Computed values

Crystal & Symmetry & Case & Method & Result \\
\hline
Mo$_2$Pd intermetallic & P2$_1$/m & - & DFT (r2SCAN) & calculated E$_g$ 0.00 eV \\
ThPd$_5$AgLaS$_8$ & Pmmm & - & DFT (r2SCAN) & B$_0$ 103 GPa \\
AgMg8Cd7Te16 & P1 & (100) surface & BEEF-vdW, on RPBE's structures & Cl adsorption energy (BEEF-vdW) -0.54 eV \\
tetragonal BaO2 & I4/mmm & (001) surface, sites: 1 & the study of adsorption in the RPA (on RPBE's orbitals and r2SCAN's structures) & E$_{ads}$^RPA(H$_2$O) -0.42 eV \\